DFT results

With PET-OMat-S (machine-learned potential), we obtain for the neutral Li vacancy in cubic MnCu$_{3}$LiSe$_{4}$ (space group P-43m) (pure-element reservoirs, 36-atom supercell) a formation energy of 1.56 eV. With DFT (LDA), we obtain for a neutral Li-on-Si antisite in Li2SiO3 (space group Cmc21) (36-atom cell, from the pure elements) (remark: doubtful: it includes the strain energy of another functional's geometry) a formation energy of 10.20 eV. With DFT-PBEsol, we obtain for a neutral H interstitial in tetragonal Au$_{5}$PdCa$_{8}$ (space group I-4) (pure-element reservoirs, 28-atom supercell) a formation energy of -0.34 eV. Calculations on a neutral Ir antisite on the Al site in cubic AlIr$_{7}$ (space group Fm-3m) (32-atom simulation cell, Al-rich chemical potentials) with optPBE-vdW yield a formation energy of 2.18 eV. Calculations on a neutral Sn vacancy (site 1 of 3) in Sn3Ge4C (space group P3m1) (32-atom cell, from the pure elements) with DFT (r2SCAN) yield a formation energy of 1.32 eV. Calculations on a neutral Si vacancy (site 1 of 3) in SiGe (space group C2) (30-atom cell, Ge-rich) with OFR2 (remark: doubtful: it includes the strain energy of another functional's geometry) yield a formation energy of 3.29 eV. With WC, we obtain for a neutral O interstitial in cubic CuBaAs (space group P2$_{1}$3) (pure-element reservoirs, 24-atom supercell) (remark: doubtful: it includes the strain energy of another functional's geometry) a formation energy of -2.50 eV. With SevenNet-l3i5 (machine-learned potential), we obtain for the neutral Pt vacancy in monoclinic Pt$_{2}$IrS$_{6}$ (space group C2/m) (pure-element reservoirs, 27-atom supercell) (remark: doubtful: it includes the strain energy of another functional's geometry) a formation energy of 2.76 eV. With AM05, we obtain for the neutral O vacancy in tetragonal Mn$_{3}$O$_{4}$ (space group I4$_{1}$/a) (28-atom simulation cell, O-rich chemical potentials) (remark: doubtful: it includes the strain energy of another functional's geometry) a formation energy of 4.27 eV. Calculations on a neutral Ge antisite on the Te site (site 8 of 8) in triclinic Ge$_{2}$Bi$_{3}$SbTe$_{8}$ (space group P1) (pure-element reservoirs, 28-atom supercell) with SCAN+rVV10 (remark: doubtful: it includes the strain energy of another functional's geometry) yield a formation energy of 1.94 eV. With PET-MAD-S 1.6 (machine-learned potential), we obtain for a neutral Hg vacancy (site 1 of 4) in Hg2ZnSTe2 (space group Cm) (36-atom cell, from the pure elements) a formation energy of 0.86 eV. With r²SCAN+SOC, we obtain for a neutral F interstitial in monoclinic GaB$_{2}$As$_{2}$Sb (space group Cm) (pure-element reservoirs, 30-atom supercell) (remark: doubtful: it includes the strain energy of another functional's geometry) a formation energy of -2.16 eV. Calculations on the neutral Cu vacancy (site 3 of 5) in orthorhombic Cu$_{11}$NiPt$_{4}$ (space group Fmmm) (pure-element reservoirs, 32-atom supercell) with r²SCAN+SOC (remark: doubtful: it includes the strain energy of another functional's geometry) yield a formation energy of 1.27 eV. With DFT (r2SCAN), we obtain for the neutral Co vacancy in monoclinic Ni$_{5}$Pt$_{5}$Co$_{2}$ (space group C2/m) (pure-element reservoirs, 36-atom supercell) a formation energy of 1.44 eV. Calculations on a neutral Au vacancy in Nb5Au2 (space group I4/mmm) (35-atom cell, Nb-rich) with hybrid DFT (HSE06) (remark: doubtful: it includes the strain energy of another functional's geometry) yield a formation energy of 1.42 eV. With PET-MAD-S 1.6 (machine-learned potential), we obtain for a neutral F monovacancy (V_F) (site 1 of 2) in Fr₂KCdF₆ (space group I4/m) (30-atom supercell, referenced to the pure elements) (remark: doubtful: a label or description may not fit the structure that was computed) a formation energy of -0.01 eV. Calculations on a neutral Mg antisite on the Al site (site 2 of 3) in rhombohedral Al$_{9}$Mg$_{5}$ (space group R-3m) (56-atom simulation cell, Mg-rich chemical potentials) with PET-OMat-S (machine-learned potential) yield a formation energy of 0.03 eV. Calculations on neutral interstitial Te in trigonal Zr$_{3}$HfSe$_{6}$Te$_{2}$ (space group P3m1) (pure-element reservoirs, 36-atom supercell) with PET-OMat-S (machine-learned potential) (remark: doubtful: it includes the strain energy of another functional's geometry) yield a formation energy of 2.21 eV. With r²SCAN-L, we obtain for the neutral Ni vacancy in trigonal In$_{2}$CuNiPd (space group P3m1) (pure-element reservoirs, 30-atom supercell) (remark: doubtful: it includes the strain energy of another functional's geometry) a formation energy of -0.14 eV. Calculations on a neutral La antisite on the Cu site in hexagonal Cu$_{2}$Pt$_{3}$La (space group P6/mmm) (pure-element reservoirs, 36-atom supercell) with DFT (r2SCAN) (remark: doubtful) yield a formation energy of 0.80 eV. Calculations on a neutral Ge vacancy (site 7 of 7) in Ge7C (space group Imm2) (32-atom cell, Ge-rich) with MS2 (remark: doubtful: it includes the strain energy of another functional's geometry) yield a formation energy of 1.20 eV. With WC, we obtain for a neutral Sr antisite on the Pb site in cubic Pb$_{6}$YSr (space group Fm-3m) (pure-element reservoirs, 32-atom supercell) (remark: doubtful: it includes the strain energy of another functional's geometry) a formation energy of -0.32 eV. Calculations on the neutral In vacancy (site 3 of 6) in triclinic In$_{6}$P$_{2}$As$_{3}$Sb (space group P1) (pure-element reservoirs, 24-atom supercell) with MS1 (remark: doubtful: it includes the strain energy of another functional's geometry) yield a formation energy of 2.21 eV. With DFT-PBEsol, we obtain for the neutral S vacancy (site 2 of 2) in monoclinic Zr$_{2}$S$_{3}$ (space group C2/m) (30-atom simulation cell, S-rich chemical potentials) a formation energy of 3.63 eV.